Computed values

Task: estimate the HSE06+D3(BJ) result for Pt5Se6Te4 (No. 164) (+0.75% uniaxial strain along [1-100]).
Answer: electronic density of states near the Fermi level (within about 0.4 eV) 0.271 states/eV per atom

Task: estimate the rev-vdW-DF2 result for W5Se8Te2 (P3m1) (on the lattice of Pt5Se8Te2).
Answer: electronic density of states near the Fermi level (within about 0.4 eV) 0.974 states/eV per atom

Q: What does r2SCAN meta-GGA give for Y3ZnGa2 (I4/mmm) (-1.5% biaxial strain in the (001) plane)?
A: The electronic density of states near the Fermi level (within about 0.4 eV) is 0.521 states/eV per atom, the energy relative to the unstrained structure is 3.105 meV/atom and the direction-averaged in-plane stress σip (positive for tension) is -1.376 GPa.

Task: estimate the r2SCAN meta-GGA result for GaHf4S8 (No. 216).
Answer: electronic density of states near the Fermi level (within about 0.4 eV) 0.389 states/eV per atom, VRH shear modulus G 26.01 GPa, Young's modulus (Voigt–Reuss–Hill average) 66.33 GPa, c11 82.58 GPa, c12 32.50 GPa and c44 26.67 GPa

Task: estimate the DFT-LDA result for AgTiSnS4 (Imma).
Answer: electronic density of states near the Fermi level (within about 0.4 eV) 0.337 states/eV per atom

Q: What does TASK give for CaCoNiSi2 (No. 82)?
A: The electronic density of states near the Fermi level (within about 0.4 eV) is 0.509 states/eV per atom, the DOS spin polarization near EF is 2.29 % and the maximum local spin moment is 0.864 Bohr magnetons.

Q: What does DFT (PBEsol) give for Si3C2Ge (C222) (at 6 GPa)?
A: The electronic density of states near the Fermi level (within about 0.4 eV) is 0.124 states/eV per atom.

Q: What does WC give for CaPd8Sn4Sr (No. 97)?
A: The electronic density of states near the Fermi level (within about 0.4 eV) is 0.422 states/eV per atom.

Task: estimate the AM05 result for AlB2-type YB2 (P6/mmm).
Answer: electronic density of states near the Fermi level (within about 0.4 eV) 0.353 states/eV per atom

Task: estimate the HSEsol result for CuFe2Ni2Ru (No. 5) (spins parallel) (remark: doubtful: the run may have ended in a false, metastable or unconverged electronic or spin state).
Answer: electronic density of states near the Fermi level (within about 0.4 eV) 0.459 states/eV per atom, DOS spin polarization near EF -21.64 % and maximum local spin moment 3.369 Bohr magnetons

Task: estimate the r2SCAN meta-GGA result for Cu2CdSnTe4 (Aem2).
Answer: electronic density of states near the Fermi level (within about 0.4 eV) 0.297 states/eV per atom and energy relative to the I-42m ordering 55.64 meV/atom

Task: estimate the BEEF-vdW result for C2NbW (No. 25) (+3% uniaxial strain along [100], other dimensions held).
Answer: electronic density of states near the Fermi level (within about 0.4 eV) 0.552 states/eV per atom

Task: estimate the r2SCAN meta-GGA result for MnPd4 (No. 2) (-0.5% uniaxial strain along [010]).
Answer: electronic density of states near the Fermi level (within about 0.4 eV) 0.972 states/eV per atom, maximum local spin moment 4.185 Bohr magnetons, energy relative to the unstrained structure 0.150 meV/atom and axial stress under uniaxial loading (tensile positive) -0.777 GPa

Q: What does DFT (PBEsol) give for La6PAs5 (C2/m) (+1.5% shear strain between [001] and [010])?
A: The electronic density of states near the Fermi level (within about 0.4 eV) is 0.179 states/eV per atom, the energy relative to the unstrained structure is 0.881 meV/atom and the stress in shear is 0.663 GPa.

Task: estimate the GFN1-xTB (tight binding) result for Mo2Se8TiW (No. 156) (+3.6% uniaxial strain along [11-20]) (remark: doubtful: it relaxed to a cell whose proportions differ from the given one's by over 8%).
Answer: electronic density of states near the Fermi level (within about 0.4 eV) 0.349 states/eV per atom, energy relative to the unstrained structure 8.806 meV/atom and axial stress under uniaxial loading (tensile positive) 3.841 GPa

Q: What does vdW-DF-cx give for NbSe2 (niobium diselenide) (No. 194)?
A: The electronic density of states near the Fermi level (within about 0.4 eV) is 0.629 states/eV per atom.